First-principles data

With DFT (r2SCAN), we obtain for ordered Cd<sub>0.25</sub>Zn<sub>0.75</sub>S [No. 160] (at p = 6 GPa) (remark: without LO-TO splitting) a highest-frequency Γ mode without LO–TO splitting of 379 cm-1. Calculations on the scandium bismuth oxide ScBiO<sub>4</sub> [No. 13] with DFT-PBEsol yield a calculated electronic band gap of 1.1 eV. Calculations on BeSiB [No. 216] with DFT (r2SCAN) yield an atomic volume of 10 Å³ per atom. Calculations on cubic antiperovskite Sr<sub>3</sub>SiO with DFT (r2SCAN) yield an E<sub>form</sub> of -1.5 eV/atom. With MACE-MPA-0+D3(BJ) (machine-learned potential), we obtain for the tin tungsten molybdenum sulfide SnWMoS<sub>6</sub> [No. 8] (remark: without LO-TO splitting) a highest-frequency Γ mode without LO–TO splitting of 408 cm-1. Calculations on the niobium cadmium chloride NbCdCl<sub>4</sub> [No. 12] with r2SCAN+D3(BJ) yield a softest optical mode frequency at q = 0 (negative if unstable) of 29.28 cm-1. Calculations on Ga<sub>2</sub>Al<sub>3</sub>As<sub>4</sub>Bi [No. 160] with DFT-PBEsol (remark: doubtful: two programs disagree under PBEsol) yield a lattice contribution to the c-axis thermal conductivity at room temperature of 4.569 W/mK. With PET-OMat-S+D3(BJ) (machine-learned potential), we obtain for 1T-HfSe2 [P-3m1] an atomic volume of 24 Å³ per atom.